- Li3LuP2 (lithium lutetium phosphide) (#164): HSE06 hybrid DFT calculated energy gap 0.8 eV
- Y-Pd-In compound YPdIn4 (#63): r2SCAN meta-GGA DOS at the Fermi level 0.26 per eV per atom